{"compound": "defect complex of an oxygen vacancy and an added fluorine atom near the a-ZrO2/a-Al2O3 heterointerface", "system": "in the amorphous Al2O3, 1.9 Å away from interface 1", "method": "r2SCAN meta-GGA", "remark": "one site in one model; includes a wider rearrangement of the stack; not checked against measurements", "E_B, positive when bound, relative to interstitial F 5.5 Å deep in amorphous Al2O3, E_F = E_CBM of amorphous ZrO2 [eV]": 0.60}